When beta-GaN is calculated with PET-OMAD, harmonic, on a structure that the potential relaxed and DFT didn't, the TO phonon at Γ is 531 cm⁻¹. Experimentally, it has a zone-centre TO phonon of 558 cm⁻¹ (zincblende, 300 K, Raman scattering).
When CdCl2 (R-3m, rhombohedral) is calculated with revPBE+D3 (remark: the highest polar mode's), the TO phonon at Γ is 200 cm⁻¹.
We ran rVV10 on c-Si and found that its TO phonon at Γ is 498 cm⁻¹ and its LO phonon at Γ is 498 cm⁻¹. As measured, Si (Fd-3m) has a zone-centre TO phonon of 520.7 cm⁻¹ (substrate Raman peak) and a zone-centre LO phonon of 15.53 THz (diamond).
We ran HSE06+D3 on bunsenite (NiO) (remark: D3 may have made this false) and found that its TO phonon at Γ is 396 cm⁻¹. Experiment gives NiO (Fm-3m) a zone-centre TO phonon of 401 cm⁻¹ (298 K, infrared absorption).
We ran PBE0 on spinel Fe2O4Zn (remark: the highest polar mode's) and found that its TO phonon at Γ is 528 cm⁻¹.
We ran PBEsol on B1 MnO (remark: the mean of the levels into which its lower symmetry splits it) and found that its TO phonon at Γ is 106 cm⁻¹. When it is measured, the zone-centre TO phonon is 262 cm⁻¹ (infrared reflectivity oscillator fit).
We ran LDA on zircon-type HoO4P (remark: the highest polar mode's) and found that its TO phonon at Γ is 1066 cm⁻¹.
When TbPO4 (I41/amd) is calculated with r²SCAN (remark: the highest polar mode's), the TO phonon at Γ is 1055 cm⁻¹.